DFT results

Calculations on an ordered monolayer of the alkyne C10H18 (R-C≡CH → RCC* + ½ H2, R = octyl) on clean Al(111) (1-molecule cell, 3.63 molecules/nm²) with optB88-vdW on rev-vdW-DF2 geometries (remark: not checked against measurements; noisy by about 0.05 eV) yield a Φ_bare of 4.22 eV.